NiSi (space group Pmmn), dilute B dopant by r2SCAN meta-GGA → enthalpy of dissolution per B atom 1.12 eV, enthalpy of solution of B at saturation 1.12 eV, relaxation volume of the B solute -6.2 Å^3